## O-atom transfer RhH(CO)$_3$(g) + N$_2$O(g) → RhH(O)(CO)$_3$(g) + N$_2$(g)
r2SCAN-D4//ωB97X-D3(BJ) results
remark: the same calculation in ωB97M-V missed its lab check on activation energies; part of the path wasn't followed, so the barrier may be higher; a far lower saddle may exist
activation enthalpy at 298 K (from separated reactants, singlet path): 184.1 kJ/mol

## Cu_i at the (11$\bar{2}$2) twin boundary in WC-type TaN, 1 solute atom per 0.84 nm²
r²SCAN results
remark: not checked against measurements; may not be fully relaxed; the host has moments that may be an artifact
Rice-Wang change in the work of separation per solute atom (negative if embrittling) (solute at its most stable site on either fracture surface): 0.19 eV
change in the work of separation per area (solute at its most stable site on either fracture surface): 0.04 J/m²
free-surface segregation energy from an interstitial site in bulk TaN (negative if bound) (solute at its most stable site on either fracture surface): -7.44 eV

## a free-standing (100) film of 7 cation layers cut from antipolar orthorhombic (Pbca) ZrO2, indexed on a 10.1 × 5.3 × 5.1 Å cell, bare
r2SCAN+rVV10 results
remark: this method missed its lab check
change from the bulk in the spacing between cation layers 1 and 2 (counted from the face with the higher vacuum level): -1.9 %
change from the bulk in the spacing between cation layers 2 and 3 (counted from the face with the higher vacuum level): 12.0 %
change from the bulk in the spacing between cation layers 3 and 4 (counted from the face with the higher vacuum level): -0.3 %

## interstitial Y in OH-containing a-SiO$_2$ at one OH group per six Si, net charge +1, mean of the cells
r²SCAN results
remark: the glass is a bond-switching model; a saddle is unconfirmed
Bader charge of Y (at the transition state of migration): 2.24 e
net spin moment (at the transition state of migration): 0.0 μB
distance from Y to its nearest atom (at the transition state of migration): 1.95 Å
strain energy of the glass (at the transition state of migration): 9.63 eV

## a-InZnO (In:Zn = 5:1), O atom (bonded to 3 In; 3.09 Å from the defect) at interstitial H (charge -1; as a hydroxyl; nearest metals Zn at 2.2 Å, In at 2.3 Å, In at 2.6 Å, In at 2.8 Å and In at 3.4 Å)
r²SCAN results
remark: not checked against measurements; a learned potential made the glass; it may ionize in a larger cell; metals trap two of the electrons, and in HSE06 such forms are almost never as stable as charge +1; without the cell's charged background, about 0.2 eV higher per unit of positive charge; with the core hole its sign may differ
initial-state O 1s binding-energy shift (relative to its element's mean in the defect-free film): 0.02 eV
initial-state O 1s binding-energy shift (relative to the same atom without the defect): -0.10 eV

## As vacancy near the Al$_2$O$_3$/Ga-terminated GaAs(001) interface, 4.7 Å into the GaAs from interface 1, the upper cation-terminated (001) face of GaAs against Al2O3, at a site bonded to 4 Ga, Fermi level at the VBM of GaAs, against grey As
r²SCAN results
remark: one site in one model; a nearby site is lower; a lower state of another sort isn't counted; not checked against measurements
formation energy (charge +3): 3.90 eV

## a Si vacancy with added 3 H near the interface of SiO2 on Si(001) (model 2), 2.7 Å into the Si from interface 1
HISS results
remark: one site in one model; shallow levels aren't counted; includes a wider rearrangement of the stack
stable charge with the Fermi level at the VBM of Si: 1 e
stable charge with the Fermi level at the CBM of Si: 0.00 e

## sinoite (disilicon dinitride oxide), complex formed by antisite N on the O sublattice and antisite O on the N sublattice, charge +1, spin 1/2, about C1 symmetry, nucleus: Si with 3 N at 1.66 to 1.70 Å and 1 O at 1.78 Å, 1.66 Å from the atom with the most spin
r2SCAN on HSE06 geometries results
net spin on the atom (in its Voronoi cell): -0.003 electrons

## a bilayer of ZrSSe (S-Zr-Se from the bottom) on ZrS2 in AbC AcB stacking, sites lettered from the bottom, anions in capitals, strained to a common lattice
HSE06 on r2SCAN+rVV10 geometries results
remark: not checked against measurements
calculated band gap: 1.32 eV

## V_Ga near the interface of HfO$_2$ with the (110) face of GaAs, 3.3 Å into the GaAs from interface 2, the lower (110) face of GaAs against HfO2, at a site bonded to 4 As, Fermi level at the VBM of GaAs, against α-Ga
HISS results
remark: one site in one model; the defect moves or rebonds away from this site; a hybrid's energy for a metal is a doubtful reference; not checked against measurements
formation energy (charge +1): 3.18 eV

## a bilayer of GaSe-type Ga2SSe (S-Ga-Ga-Se from the bottom) on HfS2 in AbC BaaB stacking, sites lettered from the bottom, anions in capitals, strained to a common lattice
r2SCAN+rVV10 results
remark: not checked against measurements
valence band maximum relative to the vacuum above (at 0.17 of the way from Γ to K): -6.093 eV
share of the valence band maximum on layer 1 from the bottom: 11 %
share of the valence band maximum on layer 2 from the bottom: 89 %
conduction band minimum relative to the vacuum above (at M): -4.907 eV
share of the conduction band minimum on layer 1 from the bottom: 99 %
share of the conduction band minimum on layer 2 from the bottom: 1 %

## 3C-silicon carbide, substitutional Au on the Si site, 3C phase, -2 charge state, spin-1/2 state, near-Cs symmetry
PBEsol on HSE06 geometries results
net spin on all the Au atoms: 0.19 electrons
net spin on all the C atoms: 0.68 electrons
net spin on all the Si atoms: 0.13 electrons